Computed values

| formula | symmetry | case | method | remark | result |
|---|---|---|---|---|---|
| gas-phase reaction SiH3(tBu) → SiH4 + Me2C=CH2 | - | - | ωB97M(2)//PBE0-D3(BJ) | not checked against measurements | reaction enthalpy change, ΔH_rxn (298 K) 100.5 kJ mol⁻¹ |
| clean NiAl(110) surface | - | surface Al atom (bonded to 6 Ni and 2 Al, and to F of the adsorbate; 0.2 Å above the adsorbate-free surface's top heavy atom; one of 2 alike) beside intact adsorbed TiF4, surface coverage 1.08 nm⁻² | PBEsol ΔSCF on r2SCAN+rVV10 geometries | its lab check passed, but had no case like this | XPS chemical shift of Al 2p3/2 from the substrate component 0.54 eV |
| MoN (molybdenum mononitride) | Pnma | titanium diffusion via vacancies, on the Mo site, paired with a V_Mo, axes b < c < a, rich limits from the pure elements or spontaneous vacancy formation, competing phases ignored | PBEsol on r2SCAN geometries | the same calculation in r2SCAN missed its lab check; the perfect host can distort, which makes this less sure; diffusion in real samples may be far faster | activation energy of diffusion with equilibrium vacancies, Mo-rich 4.09 eV; activation energy of diffusion with equilibrium vacancies, N-rich 3.02 eV |
| hydroxylated monoclinic HfO2(-111), with 2.3 terminal OH and 2.3 bridging OH per nm² | - | band of the O-H stretch of hydrogen-bonded OH bonded to two Hf (one mode per cell) at the reacting site before the step O-H* + ZnEt2 → O-ZnEt* + C2H6, 1.3 nm² cell | PBEsol | - | average length of the stretching bonds 1.030 Å |